Simulation summary

formula	space group	case	functional	result	observed
Nb2VN3	Cm	+1.2% uniaxial strain along [100]	MACE-MPA-0 (machine-learned potential)	atomic volume 10.2 Å^3/atom	-
Sc2MnNi3	Cmmm	-	r2SCAN	density of electronic states g(E) within roughly 0.2 eV on either side of the Fermi level 0.682 states/eV per atom; spin polarization near EF -25.11 %; maximum local spin moment 3.770 μ_B	-
CoPt2Ni3Si6	P4mm	+1% uniaxial strain along [110], other dimensions held	PBEsol	density of electronic states g(E) within roughly 0.4 eV on either side of the Fermi level 0.302 states/eV per atom; strain energy Es 1.237 meV/atom; uniaxial tensile stress (negative in compression) 3.254 GPa	-
TiO₂	#194	under 2 GPa pressure	PBEsol	wavenumber of the lowest-lying optical phonon at the Brillouin zone centre (negative if imaginary) -66.10 cm-1; mean clamped-ion dielectric constant 3.193; zero-frequency electronic refractive index (directional average) 1.787; signed birefringence (nε − nω) 0.008	TiO2 (anatase, I41/amd) at ambient pressure: refractive index 2.5612 (at 589.3 nm); TiO2 (phase not stated) at ambient pressure: size of the birefringence 0.287 (single crystal); TiO2 (rutile, P42/mnm) at ambient pressure: electronic permittivity 7.37 (weighted mean over directions)